Compound & System & Theory & Remark & Result \\
\hline
Si(100)-(2×1), with one F on each dimer atom & etch step F2(g) → F (on a further Si and a further Si) + F (on its neighbour Si), with the surface's Si-Si parted (the first reaction of F2 near the Ge-Si dimer bond of (*Si)2(*SiF)GeF; Ge in place of the reacting Si atom), 1.18 nm² cell & rev-vdW-DF2//r2SCAN+rVV10 & not checked against measurements & adsorption energy before reaction (negative if bound) -0.13 eV; energy of reaction, separated reactants to product -5.64 eV \\
α-cristobalite SiO2(101) with 4.9 single silanols per nm² & etch step (*O)2Si(OH)2 + HCOOH(g) → (*O)Si(OCHO)(OH)2 + *OH (HCOOH breaking the Si-O back bond; once the site has reacted with 1 H2O), 1.63 nm² cell & HSE06-D3(BJ)//r2SCAN+rVV10 with a CCSD(T) cluster correction & not checked against measurements & reactant adsorption energy (negative if bound) -0.83 eV; relative energy of the product (separated reactants = 0) 0.06 eV \\
Cl-covered Si$_{0.5}$Ge$_{0.5}$(001) 2×1 surface, epitaxially strained by −2.0% to match Si & reaction H(g) + Cl* → HCl(g) (abstraction by a radical) at a surface Si atom, surface cell area 2.36 nm² & RPBE//r2SCAN+rVV10 & not checked against measurements; one random arrangement of the alloy & adsorption energy before reaction (negative if bound) 0.06 eV; ΔE$_{rxn}$ from the separated reactants to the separated products -0.72 eV; product-complex energy relative to the separated reactants (products adsorbed, not yet desorbed) -0.72 eV; product desorption energy -0.01 eV \\